We ran r²SCAN on Ag2In in Cmcm, no. 63 ((001)-plane biaxial strain: +1.5%, cell clamped out of plane) and found that its density of states N(E) averaged over approximately EF ± 0.2 eV is 0.264 states/eV per atom, its strain-induced change in total energy is 4.435 meV/atom and its mean in-plane stress σ∥ (positive = tensile) is 2.378 GPa.
When KTlSr2Br6 in R3, no. 146 is calculated with B3PW91, the computed electronic band gap is 5.64 eV.
When TaPt5 in C2/m, no. 12 (+3% biaxial strain parallel to (001)) is calculated with r²SCAN, the longest Pt bond length in the first coordination shell is 2.967 angstrom and the (001) out-of-plane strain is -3.212 %.
When TaNbAsBi in Pmm2 is calculated with r²SCAN (remark: without LO-TO splitting), the highest Γ-point phonon frequency is 249 cm⁻¹.
When V2MoCr in F-43m, no. 216 is calculated with MS1, the density of states N(E) averaged over approximately EF ± 0.2 eV is 0.904 states/eV per atom and the average Fermi velocity is 4.779 10⁵ m/s.
We ran HISS+SOC on La3CoSn in Pm-3m, no. 221 and found that its computed electronic band gap is 0.00 eV.
When MgSi5 in P-6m2, no. 187 is calculated with r²SCAN, the density of states N(E) averaged over approximately EF ± 0.2 eV is 0.370 states/eV per atom, the free-carrier plasma energy averaged over all directions is 12.44 eV, the in-plane Drude plasma frequency is 13.41 eV, the c-axis Drude plasma frequency is 10.23 eV, the ρ × λ (directional average) is 5.010 10⁻¹⁶ Ω m² and the in-plane ρλ product is 4.460 10⁻¹⁶ Ω m².
When K2TaSBr5 in I4mm, no. 107 is calculated with rev-vdW-DF2 (remark: doubtful), the me* is 1.04 mₑ.